PBE gives ZrTiCo2Si4 (space group Pm) (+2% biaxial strain in the (100) plane) a density of states within about 0.2 eV of the Fermi level of 0.532 states/eV per atom.
PBE predicts that VNbO4 (space group Cmmm) (-1.5% uniaxial strain along [100]) has a density of states within about 0.2 eV of the Fermi level of 0.611 states/eV per atom, a spin polarisation near the Fermi level of 84.69 % and a largest spin moment on one atom of 1.237 μB.
PBE+D3(BJ) gives Al6SiGe (space group P-6m2) (+3% uniaxial strain along [1-100]) (remark: doubtful: the k-mesh, or the interpolation on it, may be too coarse) a density of states within about 0.2 eV of the Fermi level of 0.446 states/eV per atom.
r2SCAN+rVV10 gives Pt3SSe5 (space group R3) (+3% biaxial strain in the (0001) plane) (remark: doubtful) a density of states within about 0.2 eV of the Fermi level of 0.183 states/eV per atom.